Calculated properties

compound; case; theory; remark; result
α-cristobalite SiO2(101) surface with 4.9 single silanol groups per nm²; "band of the symmetric C-H stretch of CH2 bonded to C and N (mixed with the symmetric C-H stretch of CH3 bonded to N; the lower in wavenumber of 2 such; one mode per cell) at the reacting site after the step O-H* + Hf(NEtMe)4 → O-Hf(NEtMe)3* + HNEtMe, 1.6 nm² cell"; r2SCAN+rVV10; "such values missed their lab check in r2SCAN+rVV10; the product may have lower forms"; "harmonic frequency 2916 1/cm; fundamental frequency in the Morse oscillator model 2778 1/cm; harmonic vibrational frequency upon H-to-D isotopic substitution 2122 1/cm"
hydroxylated (-111)-oriented monoclinic HfO2 surface with 2.3 × 10¹⁴ terminal and 2.3 × 10¹⁴ bridging OH per cm²; "band of the bend of OH bonded to two Hf (the lower in wavenumber of 2 such; 2 modes per cell) at the reacting site before the step O-H* + ZrCl4 → O-ZrCl3* + HCl, 1.3 nm² cell"; rev-vdW-DF2; such values missed their lab check in r2SCAN+rVV10; intensity-weighted mean harmonic frequency 939 1/cm